Crystal  Symmetry  System  Theory  Result
MgTi₂Ni₂  #127  -  DFT (r2SCAN)  ⟨ε_2^inter⟩ (800–2500 nm) 40
WNi₁₂Al₃  #123  -  DFT (r2SCAN)  NN Ni–Al separation 2.46 Å; NN Ni–Ni separation 2.48 Å; NN W–Ni separation 2.51 Å
Pt₂ZnIn  #139  -  DFT (r2SCAN)  ρλ figure of merit along the worst transport axis 16.3 ×10⁻¹⁶ Ω m²
Tl₃Dy₃PaS₈  #166  -  r²SCAN+rVV10  in-plane (ab) electron effective mass 1.5 m₀; electron effective mass along c 1.6 m₀
KTl2PuF6  P-1  -  r²SCAN+U  E_hull 75 meV atom⁻¹; ρ 6.51 g/cm³
Rb₃NpTi₂O₈  #164  -  DFT (r2SCAN)  heat of formation -2.87 eV per atom
CuSbAsTe  #166  -  r²SCAN+rVV10  ρλ figure of merit along the worst transport axis 113 ×10⁻¹⁶ Ω m²
Ni2P5O15  P2/c  -  hybrid DFT (HSE06)  calculated spin-resolved band gap (one channel) 7.55 eV
AgTi₃Se₆  #148  -  DFT (r2SCAN)  calculated E_g 0.00 eV
AgSn₂SbSe₄  #10  -  r²SCAN+rVV10  ħω_p (intraband, unscreened) 1.93 eV; lowest of the three principal unscreened plasma energies 1.47 eV; lowest plasmon energy 15.85 eV; plasmonic quality factor −ε_1/ε_2 at 633 nm 0.15; absorptance averaged over the solar spectrum in the opaque limit 40 %; T_lum (film thickness 10 nm) 19 %
USbSe4  C2/m  121Sb Mössbauer spectrum  r²SCAN+rVV10  isomer shift (IS) at the Sb site relative to InSb -7.54 mm/s; quadrupolar coupling constant at the Sb nucleus -2.60 mm/s; principal component of the electric field gradient at the antimony site 5.92 ×10²¹ V/m²; η_Q(Sb) 0.57
Rb2NaPuOF5  I4mm  -  DFT (r2SCAN)  atomic volume 17.8 Å³/atom
TiNb₃Mo  #8  -  DFT (r2SCAN)  NN Nb–Mo separation 2.74 Å; NN Ti–Mo separation 2.75 Å; NN Nb–Nb separation 2.78 Å
Sc₃RhIn₃Ge₂  #189  -  DFT (r2SCAN)  single-crystal elastic constant C11 166 GPa; single-crystal elastic constant C12 64.9 GPa; single-crystal elastic constant C13 66.2 GPa; single-crystal elastic constant C33 154 GPa; single-crystal elastic constant C44 69.1 GPa
CaLa₃Ge₂  #26  -  DFT (r2SCAN)  PDOS(E_F) of calcium 3d orbitals per eV per atom of Ca 0.23; PDOS(E_F) of lanthanum 5d orbitals per eV per atom of La 0.60; PDOS(E_F) of lanthanum 4f orbitals per eV per atom of La 0.059; PDOS(E_F) of germanium 4s orbitals per eV per atom of Ge 0.013; PDOS(E_F) of germanium 4p orbitals per eV per atom of Ge 0.15
PtTe₂  #166  -  r²SCAN+rVV10  density of states at the Fermi energy including spin-orbit interaction 0.28 per eV per atom